Crystal & Symmetry & System & Method & Remark & Result \\
\hline
Mn$_{2}$FePdNi$_{2}$ & P4mm & - & r2SCAN+rVV10 & - & density of states within about 0.4 eV of the Fermi level 0.499 states/eV per atom; spin polarisation near the Fermi level -45.91 %; largest spin moment on one atom 3.969 μB \\
Sb₂SSeTe & P1 & - & rVV10 & doubtful: it relaxed to a cell whose proportions differ from the given one's by over 8% & density of states within about 0.4 eV of the Fermi level 0.102 states/eV per atom \\
Ba$_{11}$CaSi$_{24}$ & R$\bar{3}$m & - & mBEEF & - & density of states within about 0.4 eV of the Fermi level 0.510 states/eV per atom \\
W$_{2}$Ru$_{6}$Si$_{3}$Ge & I4mm & - & r2SCAN & - & density of states within about 0.4 eV of the Fermi level 0.398 states/eV per atom; energy of mixing from WRu3Si2 and WRu3Ge2 in the P4/mmm structure 10.04 meV/atom \\
L12 PtCu$_{3}$ & - & Ag dopant on a Pt site, 1 in 8 & r2SCAN & - & density of states within about 0.4 eV of the Fermi level 0.374 states/eV per atom \\
HfTiSi & P31m & neutral Hf vacancy defect, 27-atom cell & r2SCAN & - & density of states within about 0.4 eV of the Fermi level 0.710 states/eV per atom \\
ZrNi$_{2}$Si$_{2}$ & I4/mmm & Ti dopant on a Zr site, 1 in 5 & PBEsol & - & density of states within about 0.4 eV of the Fermi level 0.635 states/eV per atom \\
CaPd$_{2}$NiGa$_{4}$ & R$\bar{3}$m & - & PBEsol & - & density of states within about 0.4 eV of the Fermi level 0.403 states/eV per atom \\
Sr2IrGe & R3m & Ni substituting for Ir, 14.3% Ni & r2SCAN+rVV10+SOC & - & density of states within about 0.4 eV of the Fermi level 0.762 states/eV per atom \\
Zr2C & P-3m1 & - & r2SCAN & - & density of states within about 0.4 eV of the Fermi level 0.734 states/eV per atom \\
Ca$_{3}$AuSn$_{3}$Ge$_{2}$ & P31m & Na dopant on a Ca site, 1 in 9 & r2SCAN & - & density of states within about 0.4 eV of the Fermi level 0.365 states/eV per atom \\
Y2Co2Zn & P4/mbm & - & r2SCAN+rVV10 & - & density of states within about 0.4 eV of the Fermi level 0.890 states/eV per atom \\